DFT results

AgCuCdGeSe4 (I-4, No. 82) by DFT (r2SCAN) -> largest principal value of the r2SCAN BTE lattice thermal conductivity tensor at 300 K 1.35 W m⁻¹ K⁻¹
Mg2SnGeP4 (I-4) by DFT (r2SCAN) -> largest principal value of the r2SCAN BTE lattice thermal conductivity tensor at 300 K 19.37 W m⁻¹ K⁻¹
ferroelectric LiTaO3 (R3c) by DFT (r2SCAN) -> largest principal value of the r2SCAN BTE lattice thermal conductivity tensor at 300 K 8.29 W m⁻¹ K⁻¹
Sc2UO6 (P-31m, No. 162), temperature: 300 by DFT (r2SCAN) -> largest principal value of the r2SCAN BTE lattice thermal conductivity tensor at 300 K 10.96 W m⁻¹ K⁻¹, lattice contribution to the thermal conductivity at 300 K (directional average, single isotope per element, r2SCAN + BTE) 10.05 W m⁻¹ K⁻¹, four-phonon scattering fraction for heat-carrying modes at 300 K from the Boltzmann transport equation with r2SCAN 2.5 %, phonon mean-free-path at a normalised accumulated thermal conductivity of 0.5 at 300 K (Peierls–Boltzmann equation, r²SCAN) 40.1 nm, lattice thermal conductivity κa at 300 K from r2SCAN BTE calculations 9.59 W m⁻¹ K⁻¹, lattice thermal cond. κ_latt ∥ b (T = 300 K, r2SCAN, Boltzmann eq.) 9.59 W m⁻¹ K⁻¹
lutetium orthoaluminate (LuAlO3) (Pnma, No. 62) by DFT (r2SCAN) -> largest principal value of the r2SCAN BTE lattice thermal conductivity tensor at 300 K 11.47 W m⁻¹ K⁻¹
Sm3GaO6 (Cmc2_1, No. 36) by DFT (r2SCAN) -> largest principal value of the r2SCAN BTE lattice thermal conductivity tensor at 300 K 6.23 W m⁻¹ K⁻¹
Al2BiSb (P-4m2, No. 115) by r²SCAN+rVV10 -> largest principal value of the r2SCAN BTE lattice thermal conductivity tensor at 300 K 26.32 W m⁻¹ K⁻¹
Sr2GeO4 (P21/c) by DFT (r2SCAN) -> largest principal value of the r2SCAN BTE lattice thermal conductivity tensor at 300 K 2.49 W m⁻¹ K⁻¹
Ca2BeSi2O7 (P-42_1m, No. 113) by DFT (r2SCAN) -> largest principal value of the r2SCAN BTE lattice thermal conductivity tensor at 300 K 3.90 W m⁻¹ K⁻¹
Be2SnGeP4 (I-4, No. 82) by DFT (r2SCAN) -> largest principal value of the r2SCAN BTE lattice thermal conductivity tensor at 300 K 41.50 W m⁻¹ K⁻¹
ordered Mg0.5Hg0.5O (R-3m, No. 166) by DFT (r2SCAN) -> largest principal value of the r2SCAN BTE lattice thermal conductivity tensor at 300 K 28.94 W m⁻¹ K⁻¹
orthorhombic Ca2Si (Pnma) by DFT (r2SCAN) -> largest principal value of the r2SCAN BTE lattice thermal conductivity tensor at 300 K 2.54 W m⁻¹ K⁻¹
Cu2CdSnTe3S (Cm, No. 8) by r²SCAN+rVV10 -> largest principal value of the r2SCAN BTE lattice thermal conductivity tensor at 300 K 4.42 W m⁻¹ K⁻¹
Zn2Si2AsP3 (C2, No. 5) by DFT (r2SCAN) -> largest principal value of the r2SCAN BTE lattice thermal conductivity tensor at 300 K 25.14 W m⁻¹ K⁻¹
La6MoO12 (R-3, No. 148) by DFT (r2SCAN) -> largest principal value of the r2SCAN BTE lattice thermal conductivity tensor at 300 K 3.50 W m⁻¹ K⁻¹
TlTaSe3 (Pnma, No. 62) by r²SCAN+rVV10 -> largest principal value of the r2SCAN BTE lattice thermal conductivity tensor at 300 K 1.75 W m⁻¹ K⁻¹